amorphous SiO₂ after drying, with 1.4 free OH/nm² and exposed, strained Si centers, surface Si atom (bonded to 3 O, and to N of the adsorbate; 1.0 Å below the adsorbate-free surface's top heavy atom) beside reacted trisilylamine (split into H6NSi2 (on Si) and SiH3 (on O)), at a coverage of 0.69/nm² by r2SCAN+rVV10 (remark: one small patch, and a learned potential made the glass; the surface is metastable, as it has a lower form; other products may be lower) -> Si-O bond length (min) 1.64 Å, Si-O bond length (max) 1.65 Å, surface–adsorbate Si–N bond length 1.70 Å
bare a-HfO₂, MoCl5 adsorbed on a full inhibitor layer of aniline (bound by aniline → C6H6N* + H*; 1.7 per nm²), less one molecule per cell,, 1.19 nm² supercell, gas pressure 10 Pa by transition-state theory on rev-vdW-DF2//r2SCAN+rVV10 (remark: not checked against measurements; one patch of a glass that a learned potential made; the reference layer relaxed to a lower form; with estimated vibrations) -> log10 of the equilibrium site occupancy (fraction of sites) by the intact molecule at 400 °C, neglecting reactions 0.0
amorphous Al₂O₃ with 7.2 OH/nm², reaction [C6H5S]* + MoO2Cl2 → Cl* + [C6H5S]MoO2Cl at a full inhibitor layer of benzenethiol (bound by PhSH + OH* → C6H5S* + H2O; 2.7 per nm²), less one molecule per cell,, 1.11 nm² supercell, gas pressure 10 Pa by transition-state theory on rev-vdW-DF2//r2SCAN+rVV10 (remark: not checked against measurements; from a constrained structure, not a true saddle; one patch of a glass that a learned potential made; the slab has a lower form; the true top may be higher; with estimated vibrations) -> Arrhenius parameter E_a for the rate constant from the adsorbed state at 400 °C 0.68 eV, log10 of the first-order rate constant for reaction of the adsorbed species, in s⁻¹, at 400 °C 8.2, log10 k_r (reverse reaction, k_r in s⁻¹) at 400 °C 10.0, log10 of the reaction probability at 400 °C -1.4
amorphous In-Ga-O with In:Ga = 1:2, H atom (neighbours Ga at 1.61 Å (which has 4 O), In at 2.11 Å (3 O); nearest O at 2.44 and 2.56 Å) at an O vacancy holding one H (charge 0; as H on metal; the missing O was bonded to 1 In and 3 Ga; nearest metals Ga at 2.1 Å, In at 2.1 Å, Ga at 2.3 Å, Ga at 2.4 Å and Ga at 3.3 Å) by LAK on r2SCAN geometries (remark: not checked against measurements; a learned potential made the glass; this form is never the stable one in HSE06) -> isotropic hyperfine coupling a_iso(¹H) 51.2 MHz, ¹H HFCC (smallest-magnitude principal component) 40.7 MHz, intermediate-magnitude principal value of the ¹H hyperfine tensor 41.2 MHz, largest-magnitude principal value of the ¹H hyperfine tensor 71.5 MHz
Mo(cyclo[CCHCHCHCH])Cp adsorbed on Mo(110) by rev-vdW-DF2 -> net Bader charge of the adsorbate -0.96 e, work function change upon adsorption at one adsorbate per 1.75 nm² -0.65 eV, highest adsorbate normal-mode frequency (harmonic approximation) 3151 cm⁻¹
Si dangling bond back-bonded to two Si and one O near the SiO₂/Si(001) interface, 1.2 Å into the Si from interface 1, total charge 0, reaction: Si• + HCl → Si-Cl + H by LC-ωPBE (remark: one path at one site in one model; the released atom ends up bonded, not free; an end point may not be fully relaxed; the path dips below its start; not checked against measurements) -> E_IS − E(DB⁰) − E(HCl, gas) 0.48 eV
N on O's site in amorphous In-Ga-Zn oxide (In:Ga:Zn = 2:1:2), mean over sites by HISS (remark: a learned potential made the glass; not checked against measurements, and a related check on crystals missed) -> incorporation energy of ½N₂ into the O vacancy (initial charge 0, final charge -1, Fermi energy at the CBM, negative if exothermic) -0.23 eV, incorporation energy of ½N₂ into the O vacancy (initial charge +2, final charge -1, Fermi energy at the CBM, negative if exothermic) -0.66 eV
wurtzite Al0.67Sc0.33N with Y on 16.7% of the cation sites, (0001) film at +1% biaxial strain, one quasi-random Al24Sc16Y8N48 cell by r²SCAN (remark: the same calculation in r2SCAN+rVV10 missed its lab check) -> kt2 (electromechanical coupling) 29.2 %
zinc-blende Si₀.₅Ge₀.₅, S incorporated on the Si sublattice (SSi), alloy with ordered site occupancy, spin-only moment 0 μ_B at charge state +2, 1 μ_B at charge state +1 by DD-r2SCAN -> (2+/+) double donor level above the valence band 0.34 eV, (2+/+) double donor level below the conduction band 0.76 eV
O vacancy with added H and F near the a-HfO₂/a-InGa₃Zn₂O₈ interface, 0.7 Å from interface 1 on the amorphous InGa₃Zn₂O₈ side by r²SCAN (remark: one site in one model; shallow levels aren't counted) -> stable charge state q for any E_F in the a-InGa₃Zn₂O₈ gap 2 e
clean (0001) surface of ruthenium, reaction RuO4 → RuO3* + O*, 1.01 nm² supercell, gas pressure 10 Pa by transition-state theory on r2SCAN+rVV10 (remark: this method missed its lab check on sticking probabilities; a higher saddle may lie on the way; a lower, reacted state exists; other bonds change too; the path was followed in a higher electronic state) -> log10 of the net turnover frequency in s⁻¹ at 150 °C, neglecting competing reactions 4.3, log10 of the net turnover frequency in s⁻¹ at 250 °C, neglecting competing reactions 4.3, log10 of the net turnover frequency in s⁻¹ at 350 °C, neglecting competing reactions 4.2, log10 of the net turnover frequency in s⁻¹ at 450 °C, neglecting competing reactions 4.2
reactant-complex minimum on the gas-phase potential energy surface for the silylation AlCl₃ + SiHCl₃ → Al(SiCl₃)Cl₂ + HCl, spin singlet by PW6B95-D3(BJ)//ωB97X-D3(BJ) (remark: not checked against measurements) -> H − H(separated reactants) at 298 K -39.0 kJ/mol
the gas-phase dissociative electron attachment e⁻ + Mo(CO)3(PF3) → Mo(CO)3 + PF3⁻ by r2SCAN-D4//ωB97X-D3(BJ) (remark: not checked against measurements) -> thermochemical threshold E_th(0 K) 1.65 eV
free-standing Hf₀.₅Zr₀.₅O₂ slab (parent phase: tetragonal P42/nmc, orientation: (112), cation layers: 8), indices based on a 3.6 × 3.6 × 5.2 Å unit cell, alternating Hf/Zr layers, 2 substitution(s) of 2 F for one O per 37 Å² on each side by r2SCAN+rVV10 (remark: not checked against measurements) -> mean nearest-neighbor cation–anion distance in cation layer 1 from the surface (two-face average) 2.021 Å, mean nearest-neighbor cation–anion distance in cation layer 2 from the surface (two-face average) 2.134 Å, mean nearest-neighbor cation–anion distance in cation layer 3 from the surface (two-face average) 2.124 Å, mean nearest-neighbor cation–anion distance in cation layer 4 from the surface (two-face average) 2.130 Å
pair of neutral Ne and Te atoms in vacuum, pair energy minus the sum of the isolated-atom energies, lowest state found by scalar-relativistic PBE0 (remark: not checked against measurements) -> interaction energy at a separation of 0.5 Å 1012.1 eV, interaction energy at a separation of 0.6 Å 579.6 eV, interaction energy at a separation of 0.7 Å 356.5 eV, interaction energy at a separation of 0.8 Å 227.5 eV, interaction energy at a separation of 0.9 Å 143.0 eV, interaction energy at a separation of 1 Å 88.76 eV
bond scission in MoO(OH)Br₂* to give MoOBr₂* and OH* on a β-Mo₂N(001) slab terminated by Mo and N atoms by RPBE//rev-vdW-DF2 -> barrier height from the adsorbed reactant to the transition state 0.94 eV
an O vacancy with added 2 H near the interface of amorphous Al2O3 on amorphous SiO2, 1.2 Å into the amorphous Al2O3 from interface 1 by r²SCAN (remark: one site in one model; the passivant doesn't stay bonded at the defect; includes a wider rearrangement of the stack; an unsure charge correction; the same calculation in HSE06 missed its lab check) -> E_t − E_v (+4/+2), a-Al₂O₃ 1.60 eV
aluminum nitride in P6₃mc, ordered alloy formed by replacing 1 out of every 8 Al atoms with Ge, wurtzite, charge-neutral Al₇GeN₈ supercell, space group P3m1, uniaxial tension along [0001], other stress components relaxed by PBEsol (remark: not checked against measurements; earlier instabilities weren't tested) -> ideal tensile strength σ_ideal at the first Cauchy stress maximum 30.7 GPa, ε_eng at peak tensile stress 14.6 %, relative change in theoretical tensile strength σ_th vs. the pure host -25.2 %
clean (111) surface of copper, reaction C4H9S* + H2 → BuSH + H* at a full inhibitor layer of butanethiol (bound by BuSH → C4H9S* + ½ H2; 6.1 per nm²), 1.48 nm² supercell, gas pressure 10 Pa by transition-state theory on optB88-vdW//r2SCAN+rVV10 (remark: r2SCAN+rVV10 missed its lab check on layers' densities and losses) -> Arrhenius activation energy for desorption of the gaseous product at 250 °C 0.86 eV, log10 k_des (k_des in s⁻¹) for the gaseous product at 250 °C 9.7
amorphous Ga₂O₃, O atom (bonded to 3 Ga; 2.55 Å from the defect) at interstitial H (charge -1; as H on metal; nearest metals Ga at 1.5 Å, Ga at 2.9 Å, Ga at 2.9 Å, Ga at 3.0 Å and Ga at 3.3 Å) by LAK on r2SCAN geometries (remark: such values missed their lab check; a learned potential made the glass; usually not the lowest form at this charge) -> ¹⁷O quadrupole coupling constant (C_Q) 5.18 MHz
missing oxygen atom in amorphous In-Ga-Zn oxide with In, Ga and Zn in the atomic ratio 3:2:1, structure 1, 174 atoms per cell by DD-PBE0 + transition-state theory with r2SCAN prefactors (remark: a learned potential made the glass; not checked against measurements; the highest saddle's energy is only estimated) -> activation energy of the defect diffusion coefficient, charge +2, 100–400 °C 1.54 eV, base-10 logarithm of the diffusivity prefactor D_0 in cm²/s in the +2 charge state, 100–400 °C -0.2
non-polar orthorhombic (Pbcn) HfO2 with Si on 6.25% of the cation sites, with the dopants filling adjacent cation planes in turn, normal to the polar phase's c axis, stress-free, Hf30Si2O64 cell by HSE06 on r2SCAN+rVV10 geometries (remark: not checked against measurements) -> highest occupied electronic level measured from that of the polar Pca2_1 structure, with energies lined up at the anions -0.10 eV, ΔE_CBM vs polar Pca21 phase (anion alignment) -0.11 eV
rhombohedral indium gallium zinc oxide in R3m, Sr incorporated on the Ga sublattice (SrGa) by r²SCAN -> no. of unpaired electrons for defect charge 0 1, no. of unpaired electrons for defect charge -1 0.0
reaction Ta(HN(CH3)2)(N(CH3)2)2N* → Ta(N(CH3)2)2N* + HN(CH3)2* on N-terminated ε-TaN(10-11) by harmonic transition-state theory on r2SCAN+rVV10//rev-vdW-DF2 (remark: the same calculation in rev-vdW-DF2 missed its lab check on barriers) -> log10 of the forward rate coefficient in s⁻¹ at 200 °C 5.7, log10 of the forward rate coefficient in s⁻¹ at 300 °C 7.3, log10 of the forward rate coefficient in s⁻¹ at 400 °C 8.4, log10 k_b (s⁻¹ per site, unit coverages) at 300 °C -5.0
Co at the Mo(110)/α-quartz SiO₂(0001) coincidence interface with O-terminated SiO₂, solute coverage 1 atom per 1.19 nm², 17:6 coincidence cell, 4.7° rotation, SiO₂ strained -0.9% and -4.3% by RPBE (remark: the same calculation in r2SCAN missed its lab check; an idealized interface, with no sites tried inside the SiO2; the partner has distorted; the conductor would break within itself first; the fracture surfaces are metastable; the bare oxygen-rich face may have a lower form) -> Rice-Wang change in cleavage work per impurity atom (negative when embrittling), impurity left on the Mo side of the cleaved interface -1.04 eV
Si-Si bond cleavage in Si(SiH₃)₂(OH)-SiH₃ (a cluster model of silicon) by NH₂O⁻ in aqueous solution, 3 additional explicit H₂O, etchant at 1 mol L⁻¹, associative reaction path by ωB97M-V/SMD//B3LYP-D4 (remark: this method missed its lab check) -> G_rel of the reactant complex (RC) at 25 °C, with the infinitely separated reactants set to zero -23.0 kJ/mol, first transition-state free energy with respect to infinitely separated reactants (silicon–oxygen bond formation and hydrogen transfer, 25 °C) 11.0 kJ/mol, ΔG(INT1, adduct) at 25 °C relative to separated reactants -8.8 kJ/mol, Gibbs free energy of TS2 (Si–Si bond cleavage) relative to the separated reactants at 25 °C 13.3 kJ/mol, relative free energy of the bond-cleaved second intermediate bearing a new group on its center (25 °C, sum of isolated reactants set to zero) -0.4 kJ/mol, relative Gibbs energy of the third transition state (hydrogen transfer, 25 °C, separated reactants = 0) 2.7 kJ/mol
2,2,6,6-tetramethyl-3,5-heptanedione (enol) adsorbed on bare TiN(100), 0.56 intact molecules per nm² by r2SCAN+rVV10 -> length of the shortest adsorbate-to-surface C-Ti bond 2.30 Å, length of the shortest adsorbate-to-surface O-Ti bond 2.01 Å, largest-magnitude change in C-O bond length on adsorption (signed) 0.188 Å, largest C-C bond length change upon adsorption 0.121 Å, largest-magnitude change in O-H bond length on adsorption (signed) -0.043 Å
clean (110) surface of tungsten, reaction HfCl4 → HfCl3* + Cl*, supercell area of 1.13 nm² by rev-vdW-DF2//r2SCAN+rVV10 (remark: r2SCAN+rVV10 missed its lab check on barriers) -> ΔE‡ (from the adsorbed state) 0.12 eV, energy of the transition state with respect to the separated reactants -2.62 eV
w-GaN:La with La at 33.3% of cation sites, (0001) film, in-plane biaxial strain +1%, a single quasi-random Ga₃₂La₁₆N₄₈ configuration by PBEsol (remark: not checked against measurements) -> v_L along c at constant D 5.63 km s⁻¹
H⁺ dissociation from aqueous [Pd(OH)₅(H₂O)]⁻ to form [Pd(OH)₆]²⁻ by ωB97M-V/C-PCM//B3LYP-D4 with no outer waters and a literature proton hydration energy (remark: the same calculation in ωB97M-V/SMD missed its lab check) -> pKa value at 25 °C 12.1
Ta vacancy in a stack of monoclinic HfO2(001) between TaN(001) electrodes, site in the electrode's interface layer (interface 1), CN(N) = 4, CN(O) = 1, 7.5×10¹³ cm⁻² by PBEsol (remark: one site in one model; includes another atom's leaving its site; includes a wider rearrangement of the stack; not checked against measurements) -> formation energy at the electrode's Fermi level (against bcc Ta) 0.17 eV
pair of neutral Ge and Hg atoms in vacuum, pair energy minus the sum of the isolated-atom energies, lowest state found by scalar-relativistic MP2 (remark: not checked against measurements) -> interaction energy at a separation of 0.9 Å 341.4 eV, interaction energy at a separation of 1 Å 215.0 eV, interaction energy at a separation of 1.1 Å 134.5 eV, interaction energy at a separation of 1.2 Å 84.58 eV, interaction energy at a separation of 1.3 Å 53.54 eV, interaction energy at a separation of 1.4 Å 34.00 eV